Simulation summary

CHGNet 0.3.0 (machine-learned potential) run on tetragonal GeMn3 (remark: not the ground state) finished: volume per atom = 11.8 Å³ per atom
PBEsol+DMFT run on Rh2PdZn3 [P4/mmm], +0.5% biaxial strain in the (100) plane finished: largest lasting magnetic moment of any d shell in the paramagnetic regime = 0.072 Bohr magnetons, maximum instantaneous local moment of a d shell = 1.043 Bohr magnetons, quasi-particle mass in units of the bare band mass = 1.131